DFT results

NiB (Cmcm)
functional: r2SCAN+rVV10
density of states within about 0.2 eV of the Fermi level: 0.280 states/eV per atom
mean Fermi velocity: 4.686 10⁵ m/s

SnTiSe4 (P2/m), two-dimensional (2D) nanosheet, layer number N = 1
functional: LDA (VWN)
density of states within about 0.2 eV of the Fermi level: 0.217 states/eV per atom

Mn3Sn, (0001) film, about 8 Å thick
functional: PBE+D2
density of states within about 0.2 eV of the Fermi level: 1.075 states/eV per atom
spin polarisation near the Fermi level: -4.54 %
largest spin moment on one atom: 2.656 μB

TiSSe (P3m1), sheet, 2 layers
functional: PBE+D3(BJ)
density of states within about 0.2 eV of the Fermi level: 0.246 states/eV per atom

ordered Zn0.5Cd0.5O, slab model of the (110) surface, parent-cubic {100} orientation, thickness of about 9 Å, with replacement of the outermost cadmium by manganese
functional: r2SCAN meta-GGA
density of states within about 0.2 eV of the Fermi level: 0.051 states/eV per atom
spin polarisation near the Fermi level: 66.15 %
largest spin moment on one atom: 4.093 μB

TiLiO2 (I41/amd)
functional: r2SCAN meta-GGA
density of states within about 0.2 eV of the Fermi level: 0.291 states/eV per atom

NaCl-type cerium monosulfide
functional: DFT (PBE)
remark: doubtful
density of states within about 0.2 eV of the Fermi level: 2.473 states/eV per atom

MgCd (Pmma), (110) surface, 6.9 Å film
functional: r2SCAN meta-GGA
density of states within about 0.2 eV of the Fermi level: 0.384 states/eV per atom

VWS4 (C2/m), two-dimensional (2D) nanosheet, layer number N = 1
functional: optB88-vdW
density of states within about 0.2 eV of the Fermi level: 0.524 states/eV per atom

Pd2YSb2(100) surface (P4/nmm), 4.5 Å slab
functional: DFT (PBEsol)
density of states within about 0.2 eV of the Fermi level: 0.375 states/eV per atom

Cs2IrCl6 (cesium hexachloroiridate) (Fm-3m), (111) slab, 5.8 Å slab
functional: DFT (PBEsol)
density of states within about 0.2 eV of the Fermi level: 0.790 states/eV per atom
spin polarisation near the Fermi level: -87.63 %
largest spin moment on one atom: 0.602 μB

rutile VO2 (P42/mnm), (001) surface, 4.1 Å film
functional: revPBE
density of states within about 0.2 eV of the Fermi level: 0.634 states/eV per atom

WNbC(11-20) surface (P3m1), 7.7 Å slab
functional: DFT-LDA
density of states within about 0.2 eV of the Fermi level: 0.769 states/eV per atom

NiFe2Ru(110) surface (P4/mmm), 8.4 Å slab
functional: PW91
remark: doubtful: the cells may differ in a second way, such as a distortion that only some of them made, so their differences needn't come from the stated change
density of states within about 0.2 eV of the Fermi level: 1.336 states/eV per atom
spin polarisation near the Fermi level: -10.44 %
largest spin moment on one atom: 2.696 μB

WTiSi4(110) surface (F222), 4.0 Å slab
functional: DFT (PBEsol)
density of states within about 0.2 eV of the Fermi level: 0.593 states/eV per atom

MoHfN2(11-20) surface (P-6m2), 4.5 Å slab
functional: DFT (PBEsol)
density of states within about 0.2 eV of the Fermi level: 0.585 states/eV per atom